Calculated properties

- Ge2LaMnNb(100) slab (#119), 8.1 Å film: DFT-r2SCAN (remark: doubtful) work function Φ 3.81 eV
- Al2As5Ga4P (#6), neutral aluminum vacancy (site 1 of 2), 24-atom cell, from the pure elements: PBEsol+D3 (remark: doubtful) formation energy 3.63 eV
- Hf2V2C3 (C2/m), (001) surface, 14.9 Å film: HISS (remark: doubtful: it includes the strain energy of another functional's geometry) surface energy per unit area 1.91 J/m²
- CHf2Mo4N5 (#5), neutral molybdenum-on-hafnium antisite, 36-atom cell: rMS-RPBEl DOS near EF (about ±0.4 eV) 0.349 states/eV per atom